Ag solute at the Σ7(321)[-111] STGB of fcc Rh, solute swapped for a Rh atom 2.4 Å from the plane of the boundary, one per 0.81 nm² of boundary area
functional: r2SCAN
remark: this method missed its lab check
dopant or impurity segregation energy, bulk Rh substitutional site as zero (negative if trapped): -0.16 eV